Computed values

When the Br_i defect in cubic Ni3Al [No. 221] (most favorable site, Br coordination: 6 Ni, host Ni off-lattice, Br reference: Br2(g)) is calculated with r2SCAN (remark: not checked against measurements; run without spin, though r2SCAN would give the crystal moments; the small cell strains the interstitial, raising its energy), the solution energy (without zero-point energy) is 5.79 eV and the solution energy (with zero-point energy) is 5.83 eV. We ran harmonic transition-state theory on optB88-vdW//rev-vdW-DF2 on MoF6* + SiCl3* → MoF5* + SiCl3F* on the Si-terminated hexagonal MoSi2(10-11) surface (remark: the same calculation in rev-vdW-DF2 missed its lab check on barriers; the surface itself rearranges; only an estimate, as no saddle converged; further bonds break past the saddle) and found that its log10 of the forward rate constant in s⁻¹ (200 °C, per site at unit coverages) is 0.9, its log10 of the forward rate constant in s⁻¹ (300 °C, per site at unit coverages) is 2.9, its log10 of the forward rate constant in s⁻¹ (400 °C, per site at unit coverages) is 4.2 and its log10 of the backward rate constant in s⁻¹ (300 °C, per site at unit coverages) is -0.8.